According to LDA, a neutral aluminum-on-ruthenium antisite defect (Al_Ru) in Heusler TiRu2Al (pure-element reservoirs, 32-atom supercell) has a defect formation enthalpy ΔHf of -0.06 eV.
According to r²SCAN, a neutral antimony-on-selenium antisite defect (Sb_Se) (next to 1 Bi and 5 Sb) in a sheet of BiSb3Se2Te4 (pure-element reservoirs, 20-atom supercell) (remark: doubtful: it includes the strain energy of another functional's geometry) has a defect formation enthalpy ΔHf of 1.52 eV.
According to rev-vdW-DF2, a neutral Mg-on-Au antisite in Mg4Ag3Au (space group Im-3m) (64-atom cell, from the pure elements) (remark: doubtful: it includes the strain energy of another functional's geometry) has a defect formation enthalpy ΔHf of 1.20 eV.
At the MACE-MPA-0+D3(BJ) (machine-learned potential) level, neutral interstitial oxygen (O_i) in monoclinic Y2TaNbO8 (space group C2, no. 5) (pure-element reservoirs, 24-atom supercell) shows a defect formation enthalpy ΔHf of 1.35 eV.
At the r²SCAN level, a neutral tin-on-germanium antisite defect (Sn_Ge) (next to 4 Si) in trigonal SnSi2CGe2 (space group P3m1, no. 156) (pure-element reservoirs, 24-atom supercell) shows a defect formation enthalpy ΔHf of 1.04 eV.
According to PBEsol, a neutral gallium-on-phosphorus antisite defect (Ga_P) in rhombohedral InGaP2 (space group R-3m, no. 166) (pure-element reservoirs, 28-atom supercell) has a defect formation enthalpy ΔHf of -0.06 eV.
According to PBE, a neutral missing silicon atom (v_Si) (site 3 of 5) in tetragonal PdPt5GeSi5 (space group P4mm, no. 99) (pure-element reservoirs, 48-atom supercell) (remark: doubtful: it includes the strain energy of another functional's geometry) has a defect formation enthalpy ΔHf of 0.55 eV.
At the r²SCAN level, a neutral missing platinum atom (v_Pt) in tetragonal YPtGa3 (space group I-4m2, no. 119) (pure-element reservoirs, 25-atom supercell) shows a defect formation enthalpy ΔHf of 1.96 eV.
At the PBE level, a neutral missing sulfur atom (v_S) (site 1 of 3) in trigonal Ga4SeS3 (space group P3m1, no. 156) (referenced to the elemental phases, 32 atoms per supercell, biaxial ε∥ = -0.8% in (0001)) (remark: doubtful: it includes the strain energy of another functional's geometry) shows a defect formation enthalpy ΔHf of 2.80 eV.
According to PBEsol+D3(BJ), a neutral missing germanium atom (v_Ge) in monoclinic GeSiN2O (space group Cm, no. 8) ((001) biaxial strain ε = -1.5% (indexed on the ordered crystal's axes), 35 atoms per cell, elemental reference states) (remark: doubtful: it includes the strain energy of another functional's geometry) has a defect formation enthalpy ΔHf of 9.61 eV.
At the PET-OMAD-S (machine-learned potential) level, a neutral missing molybdenum atom (v_Mo) in hexagonal W4MoN5 (space group P-6m2, no. 187) (pure-element reservoirs, 40-atom supercell) shows a defect formation enthalpy ΔHf of -1.40 eV.
At the LDA level, a neutral missing gallium atom (v_Ga) in tetragonal LiCuGa2S4 (space group I-42m, no. 121) (pure-element reservoirs, 32-atom supercell) (remark: doubtful: it includes the strain energy of another functional's geometry) shows a defect formation enthalpy ΔHf of 4.64 eV.
At the PET-OMat-S (machine-learned potential) level, a neutral missing arsenic atom (v_As) in tetragonal Cu2Co2AsSb (space group P4mm, no. 99) (pure-element reservoirs, 24-atom supercell) shows a defect formation enthalpy ΔHf of 2.82 eV.
At the PBE level, neutral interstitial oxygen (O_i) in hexagonal ZrN (space group P6_3/mmc, no. 194) (Zr-rich limit, 36-atom supercell) shows a defect formation enthalpy ΔHf of -0.61 eV.
At the PBEsol level, neutral interstitial copper (Cu_i) in orthorhombic In3Al2P5 (space group Imm2, no. 44) (pure-element reservoirs, 30-atom supercell) shows a defect formation enthalpy ΔHf of 1.77 eV.
According to SevenNet-0 (machine-learned potential), a neutral Li interstitial in B4NP3 (space group Pmm2) (32-atom cell, from the pure elements) has a defect formation enthalpy ΔHf of 1.31 eV.